Experiment gives GeSe (Pnma) a formation enthalpy of -50.3 kJ/mol (298.15 K, fluorine combustion calorimetry). Calculations on GeSe (space group Pmma, No. 51) with PET-MAD-S 1.6 (machine-learned potential) (remark: doubtful: it includes the strain energy of another functional's geometry) yield an energy of formation of -0.23 eV/atom. Calculations on Li2PbS2Se2Sn (space group P-421m, No. 113) with PBEsol yield an energy of formation of -0.78 eV/atom. With PBEsol+D3(BJ), we obtain for ordered Cs1.5Na1.5As (space group P3m1, No. 156) (remark: doubtful: it includes the strain energy of another functional's geometry) an energy of formation of -0.44 eV/atom. With HSE06, we obtain for Cu4LiPd7 (space group Pmm2, No. 25) (remark: doubtful: it includes the strain energy of another functional's geometry) an energy of formation of -0.21 eV/atom.